{"compound": "TaN2", "space_group": "C2/m, No. 12", "method": "r²SCAN+rVV10", "calculated density [g cm⁻³]": 10.06, "E_compound − E_competing phases [meV per atom]": 72, "cohesive energy [eV per atom]": 7.08}